## [TeCl$_2$(OH)$_2$(H$_2$O)](aq), distorted square pyramidal, S = 0
B3LYP-D4/C-PCM with no outer waters results
O–H distance for the bond involving the most positive hydrogen atom: 0.972 Å
zero-point energy: 135.3 kJ mol⁻¹
coordination number of the Te center: 5

## [GaCl(OH)(H$_2$O)$_4$]⁺(aq), six-coordinate octahedral, total spin 0
B3LYP-D4/C-PCM with no outer waters results
O–H distance for the bond involving the most positive hydrogen atom: 0.973 Å
zero-point energy: 298.6 kJ mol⁻¹
coordination number of the Ga center: 6

## [MoO$_2$(C$_2$H$_2$O$_4$)(C$_2$O$_4$)(OH)]⁻ in aqueous solution, distorted octahedral, singlet, ligand bound by 3 carboxyl O, protonated at carboxyl O ×2; ligand, in any protonation state: oxalate
B3LYP-D4/C-PCM with no outer waters results
O–H distance for the bond involving the most positive hydrogen atom: 0.978 Å
zero-point energy: 251.6 kJ mol⁻¹
coordination number of the Mo center: 6

## [Mn(CH$_2$N$_5$)(H$_2$O)$_5$]⁺(aq), octahedral, sextet, ligand bound by 1 ring N; ligand, in any protonation state: 5-aminotetrazolate
B3LYP-D4/C-PCM with no outer waters results
O–H distance for the bond involving the most positive hydrogen atom: 0.971 Å
zero-point energy: 456.3 kJ mol⁻¹
coordination number of the Mn center: 6

## [FeCl$_3$(OH)]⁻ in aqueous solution, tetrahedral, sextet
B3LYP-D4/C-PCM with no outer waters results
O–H distance for the bond involving the most positive hydrogen atom: 0.971 Å
zero-point energy: 40.2 kJ mol⁻¹
coordination number of the Fe center: 4

## [SnF(H$_2$O)$_3$]⁺(aq), distorted seesaw, singlet
B3LYP-D4/C-PCM with no outer waters results
O–H distance for the bond involving the most positive hydrogen atom: 0.974 Å
zero-point energy: 193.7 kJ mol⁻¹
coordination number of the Sn center: 4

## aqueous [Cr(C3H2O4)(H2O)4]⁺, octahedral, quartet, ligand bound by 2 carboxyl O; ligand, in any protonation state: malonate
B3LYP-D4/C-PCM with no outer waters results
O–H distance for the bond involving the most positive hydrogen atom: 0.974 Å
zero-point energy: 410.3 kJ mol⁻¹
coordination number of the Cr center: 6

## [SeO(OH)$_2$](aq), trigonal-pyramidal geometry, singlet state
B3LYP-D4/C-PCM with no outer waters results
O–H distance for the bond involving the most positive hydrogen atom: 0.977 Å
zero-point energy: 77.9 kJ mol⁻¹
coordination number of the Se center: 3

## aqueous [Co(C$_3$H$_4$N$_2$)(H$_2$O)$_5$]²⁺ ion, octahedral, quartet, ligand bound by 1 ring N, protonated at ring N; ligand, in any protonation state: imidazole
B3LYP-D4/C-PCM with no outer waters results
O–H distance for the bond involving the most positive hydrogen atom: 0.971 Å
zero-point energy: 514.0 kJ mol⁻¹
coordination number of the Co center: 6

## [VOCl$_2$(H$_2$O)$_3$]⁺(aq), distorted octahedral coordination, spin singlet
B3LYP-D4/C-PCM with no outer waters results
O–H distance for the bond involving the most positive hydrogen atom: 0.974 Å
zero-point energy: 217.0 kJ mol⁻¹
coordination number of the V center: 6

## SiO$_2$(C$_6$H$_4$NO$_2$)(OH)²⁻ (aq), distorted tetrahedral, singlet, ligand bound by 1 ring N; ligand, in any protonation state: picolinate
B3LYP-D4/C-PCM with no outer waters results
O–H distance for the bond involving the most positive hydrogen atom: 0.982 Å
zero-point energy: 302.0 kJ mol⁻¹
coordination number of the Si center: 4

## aqueous [Ru(NH3)2(H2O)4]²⁺, octahedral, singlet
B3LYP-D4/C-PCM with no outer waters results
O–H distance for the bond involving the most positive hydrogen atom: 0.971 Å
zero-point energy: 469.4 kJ mol⁻¹
coordination number of the Ru center: 6